Computed values

According to revTPSS, C24H14N2O2Te2 (space group P21/c) (remark: doubtful) has a mean electron effective mass of 4.50 m_e.

At the M06-HF level, Cs2Rb2KCuSb2 (space group R-3m) shows a calculated smallest direct gap of 5.398 eV.